Simulation summary

crystal  symmetry  system  measured  theory  computed Eg [eV]
In4GaAl3N8  P3m1  -  -  GGA-PBEsol  0.54
Sr3HfTi2O9  P4/mmm  +1.6% (110) biaxial strain, out-of-plane dimension fixed  -  HSE06  3.13
InGaO3  Cm  -  InGaO3 (β-Ga2O3 type, C2/m): band gap = 3.3 eV (approximate)  HSE06@PBE  2.72
Li2TaNbO6  R-3  uniaxial strain ε = +1.5% along [11-20]  -  HSE06@PBE  4.69